{"compound": "B2CS", "space_group": "I-42d", "method": "r²SCAN", "mean polar LO phonon energy [meV]": 117}
{"compound": "antifluorite Mg2Ge", "space_group": "Fm-3m", "method": "r²SCAN", "mean polar LO phonon energy [meV]": 33}
{"compound": "Ag1 Ba1 S1 Sc1 Se2", "space_group": "No. 63", "method": "r²SCAN", "mean polar LO phonon energy [meV]": 21}
{"compound": "AgCN", "space_group": "R3m", "method": "r2SCAN+rVV10 and r2SCAN", "mean polar LO phonon energy [meV]": 21}
{"compound": "Cd2 Mg1 O3", "space_group": "No. 36", "method": "r²SCAN", "mean polar LO phonon energy [meV]": 61}
{"compound": "B3 In1 O6", "space_group": "No. 5", "method": "r²SCAN", "mean polar LO phonon energy [meV]": 74}
{"compound": "Ba4 O1 Sb2", "space_group": "No. 107", "method": "r2SCAN+rVV10 and r2SCAN", "mean polar LO phonon energy [meV]": 21}
{"compound": "Bi1 O6 Sb1 Zn2", "space_group": "No. 146", "method": "r²SCAN", "mean polar LO phonon energy [meV]": 48}
{"compound": "In1 S1 Sb1", "space_group": "No. 12", "method": "r2SCAN+rVV10 and r2SCAN", "mean polar LO phonon energy [meV]": 32}
{"compound": "Cu2GaAlS4", "space_group": "I-42m", "method": "r²SCAN", "mean polar LO phonon energy [meV]": 43}
{"compound": "melilite-type Pr2Be2GeO7", "method": "r²SCAN", "mean polar LO phonon energy [meV]": 69}
{"compound": "Nb1 O12 P3 Ti1", "space_group": "No. 161", "method": "r²SCAN", "mean polar LO phonon energy [meV]": 95}
{"compound": "Hf1 Mg1 S6 Sc2", "space_group": "No. 146", "method": "r²SCAN", "mean polar LO phonon energy [meV]": 44}
{"compound": "ordered Mg0.5Zn0.5S", "space_group": "No. 33", "method": "r²SCAN", "mean polar LO phonon energy [meV]": 47}
{"compound": "ordered Mg0.25Zn0.75S", "space_group": "No. 121", "method": "r²SCAN", "mean polar LO phonon energy [meV]": 44}
{"compound": "hexagonal LaBr3", "space_group": "No. 176", "method": "r2SCAN+rVV10 and r2SCAN", "mean polar LO phonon energy [meV]": 23}
{"compound": "Ga1 Mg2 N4 Sb1", "space_group": "No. 31", "method": "r²SCAN", "mean polar LO phonon energy [meV]": 85}
{"compound": "Al2MoO6", "space_group": "P42/mnm", "method": "r²SCAN", "mean polar LO phonon energy [meV]": 91}
{"compound": "Ga1 Nb1 Pt1", "space_group": "No. 216", "method": "r²SCAN", "mean polar LO phonon energy [meV]": 30}
{"compound": "Bi3 In5 S12", "space_group": "No. 12", "method": "r²SCAN", "mean polar LO phonon energy [meV]": 25}
{"compound": "pyrochlore Sm2Sn2O7", "method": "r²SCAN", "mean polar LO phonon energy [meV]": 60}
{"compound": "AgZn2AlO4", "space_group": "I-42m", "method": "r²SCAN", "mean polar LO phonon energy [meV]": 61}
{"compound": "ordered CuIn0.5Al0.5S2", "space_group": "No. 121", "method": "r²SCAN", "mean polar LO phonon energy [meV]": 36}
{"compound": "Cr1 Cu2 S4", "space_group": "No. 111", "method": "r2SCAN+rVV10 and r2SCAN", "mean polar LO phonon energy [meV]": 39}
{"compound": "SrCd2Sb2", "space_group": "P-3m1", "method": "r2SCAN+rVV10 and r2SCAN", "mean polar LO phonon energy [meV]": 20}
{"compound": "Zn2TeSe", "space_group": "P3m1", "method": "r2SCAN+rVV10 and r2SCAN", "mean polar LO phonon energy [meV]": 28}
{"compound": "Zn2SiO4", "space_group": "I-42m", "method": "r²SCAN", "mean polar LO phonon energy [meV]": 66}
{"compound": "ordered Mg0.25Cd0.75S", "space_group": "No. 215", "method": "r2SCAN+rVV10 and r2SCAN", "mean polar LO phonon energy [meV]": 38}
{"compound": "rhombohedral Bi2Se3", "space_group": "R-3m", "method": "r2SCAN+rVV10 and r2SCAN", "mean polar LO phonon energy [meV]": 19}
{"compound": "S2 Si1", "space_group": "No. 14", "method": "r2SCAN+rVV10 and r2SCAN", "mean polar LO phonon energy [meV]": 60}
{"compound": "LiLa2VO6", "space_group": "P-1", "method": "r²SCAN", "mean polar LO phonon energy [meV]": 55}
{"compound": "Ag1 O6 Sb1 W1", "space_group": "No. 163", "method": "r²SCAN", "mean polar LO phonon energy [meV]": 42}